Computed values

We ran PBE+U on triclinic RbNa2V3O9 (No. 2) and found that its largest spin moment on one atom is 0.000 μB.
We ran PBEsol on K4ZnP2 (R-3m) (+0.5% biaxial strain in the (0001) plane) and found that its strain normal to the (0001) plane is -0.174 %.
When Cr2HfZrN4 (Cmmm) is calculated with PBE, the lattice constant a is 6.268 Å, the lattice constant b is 8.776 Å, the lattice constant c is 3.130 Å, the density is 8.289 g/cm³, the mean distance to the nearest neighbour is 2.190 Å and the shortest distance from Zr to its first shell of neighbours is 2.209 Å.
When cubic Co (No. 225) is calculated with PBE, the magnetic moment is 1.6 μB per atom. In experiments on it, the saturation moment per atom is 1.7 μB (fcc, bulk phase value).